DFT results

With r2SCAN meta-GGA, we obtain for Ba7HfN6 (Pbcn) a field gradient Vzz (Hf) of -10.4 ×10²¹ V/m², a field gradient's asymmetry (Hf) of 0.57, a quadrupole coupling size (Hf) of 846 MHz and a highest NQR line (Hf) of 175 MHz.
Calculations on Y(HF)(BF4)2F (P21/m) with HSE06 hybrid DFT yield a theoretical band gap of 10.26 eV.
Calculations on K3Fe2Cl9 (P-3m1) with r²SCAN+U+rVV10 yield a bulk modulus of 26 GPa.
Calculations on PtAg6Au12 (R-3) with r2SCAN meta-GGA yield a field gradient Vzz (Ag) of -1.83 ×10²¹ V/m² and a field gradient's asymmetry (Ag) of 0.84.
Calculations on GdSI (Pmmn) with r²SCAN+rVV10 yield a largest spin moment within a sphere of 6.97 μB.
Calculations on Ni2CuSn (Pmmn) with r2SCAN meta-GGA yield a states at Fermi level with spin-orbit coupling of 0.51 per eV per atom.
Calculations on HfPd8Sn2 (C2/m) with r2SCAN meta-GGA yield a states at the Fermi level per eV per atom of its element (Hf 5d) of 0.72, a states at the Fermi level per eV per atom of its element (Pd 4d) of 0.26, a states at the Fermi level per eV per atom of its element (Sn 5s) of 0.12 and a states at the Fermi level per eV per atom of its element (Sn 5p) of 0.49.
With r2SCAN meta-GGA, we obtain for Sc4Au3Ge (R-3m) an electrons per atom (filled shells, Ge 4p) of 3.5 and a band centre from the Fermi level (filled shells, Ge 4p) of -2.64 eV.
With r2SCAN meta-GGA, we obtain for Y2Pd5Cu (Pbam) a reflectance (450 nm) of 57 %, a reflectance (550 nm) of 54 %, a reflectance (633 nm) of 53 % and a reflectance (650 nm) of 52 %.
With r2SCAN meta-GGA, we obtain for Pd6Au2Zn (C2/m) a states at Fermi level with spin-orbit coupling of 0.75 per eV per atom.
With r2SCAN meta-GGA, we obtain for Y5Ir4Cu (P4/mmm) a reflectance (450 nm) of 34 %, a reflectance (550 nm) of 51 %, a reflectance (633 nm) of 66 % and a reflectance (650 nm) of 67 %.
With r²SCAN+rVV10, we obtain for GeSe2F5 (C2/m) a plasma frequency of 1.71 eV, a rms Fermi velocity of 3.97 ×10⁵ m/s, a resistivity times mean free path of 66.8 ×10⁻¹⁶ Ω m², a lowest plasma frequency of 0.09 eV, a highest plasma frequency of 2.95 eV and a resistivity times mean free path along best axis of 22.4 ×10⁻¹⁶ Ω m².
With r2SCAN meta-GGA, we obtain for Ru2PtGa3 (Cmmm) a mean Bader basin volume (Ru) of 16.3 Å³, a mean Bader basin volume (Pt) of 18.3 Å³ and a mean Bader basin volume (Ga) of 10.6 Å³.
With r²SCAN+rVV10, we obtain for rubidium triiodide (RbI3) (Pnma) a field gradient Vzz (Rb) of -0.82 ×10²¹ V/m², a field gradient's asymmetry (Rb) of 0.16, a quadrupole coupling size (Rb) of 2.66 MHz and a highest NQR line (Rb) of 1.33 MHz.
Calculations on HfCoRhIn (F-43m) with r2SCAN meta-GGA yield a states at Fermi level with spin-orbit coupling of 0.29 per eV per atom.
With r2SCAN meta-GGA, we obtain for RhCu4Zn (C2/m) a states at the Fermi level per eV per atom of its element (Rh 4d) of 0.74, a states at the Fermi level per eV per atom of its element (Cu 3d) of 0.13 and a states at the Fermi level per eV per atom of its element (Zn 3d) of 0.007.